DFT results

Crystal, Symmetry, Method, "Rms displacement at 298 K (Cu, c) [Å]", "Rms displacement at 298 K (Cu, perpendicular to c) [Å]", "Rms displacement at 298 K (P, c) [Å]", "Rms displacement at 298 K (P, perpendicular to c) [Å]", "Rms displacement at 298 K (Se, c) [Å]", "Rms displacement at 298 K (Se, perpendicular to c) [Å]"
copper selenophosphate (Cu3PSe4), I-42m, DFT (r2SCAN), 0.128, 0.130, 0.087, 0.088, 0.100, 0.098